DFT results

| compound | system | theory | remark | (0/−1) CTL below the CBM [eV] | (−1/−2) CTL below the CBM [eV] | (0/−1) CTL above the VBM [eV] | (−1/−2) CTL above the VBM [eV] |
|---|---|---|---|---|---|---|---|
| interstitial oxygen in low-density amorphous InGaZnO4 (5.24 g/cm³) | at a site where it rests at charge 0 as a peroxide ion, with O bonded to Ga at 1.91 Å, Ga at 1.95 Å, and O bonded to In at 2.17 Å | HSE06 (relaxed in HSE06) | a learned potential made the glass; not checked against measurements, and a related check on crystals missed; one site in one model; a lower form of another sort isn't counted | 0.67 | 1.34 | 1.98 | 1.31 |